crystal  symmetry  theory  d<sub>min</sub>(Br–first shell) [Å]  largest Br–ligand distance in the first coordination shell [Å]
WCl<sub>3</sub>Br  C2/m  r2SCAN+D3(BJ)  2.658  2.658
SiH<sub>2</sub>Br<sub>2</sub>  C2/c  HSE06+D3  2.208  2.212